DFT results

With DFT (LDA), we obtain for In2Ga2P2SbAs in Pm, monoclinic an E_mix (ref. InGaPSb and InGaPAs, both Pmc21) of 11.04 meV/atom.